We ran DFT (LDA) on MgHf2Ir3 (space group P4/mmm) (remark: doubtful: it includes the strain energy of another functional's geometry) and found that its ΔEf is -0.82 eV per atom.